Simulation summary

compound; space group; method; density [g/cm³]; mean distance to the nearest neighbour [Å]; lattice constant a [Å]; mean distance from the V site to its 8 nearest neighbours [Å]
Ti2VPt; Fm-3m, No. 225; DFT-PBEsol; 9.693; 2.669; 6.164; 2.669